Computed values

HSE06 ΔSCF on r2SCAN+rVV10 geometries run on bare monoclinic ZrO2(-111), surface Zr atom (bonded to 6 O, and to N of the adsorbate; 1.3 Å below the adsorbate-free surface's top heavy atom; one of 2 alike) beside reacted SiMe3(NHSiMe3) (split into C3H9Si (on O) and C3H10NSi (on Zr)), coverage 0.75 per nm² (remark: its lab check passed, but had no case like this; its calibration, in a metal, may not carry over; other products may be lower; less sure for a transition metal in a compound) finished: core-level Zr 3d5/2 binding energy (from the vacuum level of the adsorbate-free surface, calibrated to one measured line) = 186.71 eV